Ru2B3 [P63/mmc], +1.12% shear strain between [11-20] and [0001] | r2SCAN | average distance from each atom to its closest neighbor 2.044 Å | distance from ruthenium to the closest atom in its first coordination shell 2.175 Å | maximum distance from Ru to its first-shell neighbors 2.202 Å
PtAl [R-3m], on the lattice of PtCu | r2SCAN | average distance from each atom to its closest neighbor 2.650 Å | average Al-site bond length (12 nearest neighbors) 2.683 Å
LiNbO3-type TiMgO₃ [No. 161], (0001) plane strained biaxially by +2%, remaining dimensions unchanged | HSE06 | average distance from each atom to its closest neighbor 1.898 Å | distance from oxygen to the closest atom in its first coordination shell 1.849 Å | maximum distance from O to its first-shell neighbors 2.169 Å
TaLa₂LiO₆ [No. 14], [100]–[010] shear strain: +2.4% | HSE06 | average distance from each atom to its closest neighbor 2.081 Å | distance from tantalum to the closest atom in its first coordination shell 1.973 Å | maximum distance from Ta to its first-shell neighbors 1.994 Å
TmMn2Sn2 [I4/mmm], on the lattice of TmMn2Ge2 | PBEsol | average distance from each atom to its closest neighbor 2.524 Å | average Sn-site bond length (5 nearest neighbors) 2.424 Å
Rb₂SBr₄ [No. 139], [100]–[001] shear strain: +1.5% | HSE06 | average distance from each atom to its closest neighbor 2.801 Å | distance from rubidium to the closest atom in its first coordination shell 3.559 Å | maximum distance from Rb to its first-shell neighbors 3.596 Å
LN-type TiZnO₃, [0001]–[11̄00] shear strain: +2.25% | HSE06 | average distance from each atom to its closest neighbor 1.883 Å | distance from titanium to the closest atom in its first coordination shell 1.845 Å | maximum distance from Ti to its first-shell neighbors 1.857 Å
Mn2FeCoC4 [I-4], -3.6% uniaxial strain along [001], other dimensions held | PBEsol | average distance from each atom to its closest neighbor 1.804 Å | distance from iron to the closest atom in its first coordination shell 1.796 Å | maximum distance from Fe to its first-shell neighbors 1.796 Å
Pb₃Sn₃S₂Te₄ [No. 6], +1% [100] uniaxial strain, lateral dimensions fixed | HSE06 | average distance from each atom to its closest neighbor 2.908 Å | distance from tin to the closest atom in its first coordination shell 2.671 Å | maximum distance from Sn to its first-shell neighbors 3.591 Å
MoTa₄Hf [No. 38], same cell size and shape as Ta₄NbMo | r2SCAN | average distance from each atom to its closest neighbor 2.768 Å | average Hf-site bond length (8 nearest neighbors) 2.860 Å
ordered AgCuAl₀.₅In₀.₅GaSe₂Te₂ [No. 5], (100) plane strained biaxially by +2%, remaining dimensions unchanged | r2SCAN | average distance from each atom to its closest neighbor 2.550 Å | distance from silver to the closest atom in its first coordination shell 2.676 Å | maximum distance from Ag to its first-shell neighbors 2.796 Å
Sn₅Ba₃ [No. 63], (001) plane strained biaxially by +3%, remaining dimensions unchanged | r2SCAN | average distance from each atom to its closest neighbor 3.247 Å | distance from barium to the closest atom in its first coordination shell 3.525 Å | maximum distance from Ba to its first-shell neighbors 4.046 Å
GeSn11 [P31m], +4.5% shear strain between [0001] and [1-100] | r2SCAN | average distance from each atom to its closest neighbor 2.759 Å | distance from germanium to the closest atom in its first coordination shell 2.662 Å | maximum distance from Ge to its first-shell neighbors 2.685 Å
InB₃N₂P₂ [No. 25], (010) plane strained biaxially by +3%, remaining dimensions unchanged | r²SCAN+rVV10 | average distance from each atom to its closest neighbor 1.756 Å | distance from nitrogen to the closest atom in its first coordination shell 1.414 Å | maximum distance from N to its first-shell neighbors 1.745 Å
MoWTaN₃ [No. 146], +1.5% [0001] uniaxial strain, lateral dimensions fixed | r2SCAN | average distance from each atom to its closest neighbor 2.198 Å | distance from nitrogen to the closest atom in its first coordination shell 2.191 Å | maximum distance from N to its first-shell neighbors 2.237 Å
Al₃Co₂ [No. 164], same cell size and shape as Co₂Ga₃ | r2SCAN | average distance from each atom to its closest neighbor 2.404 Å | first-shell ⟨d⟩ at the Al site 2.595 Å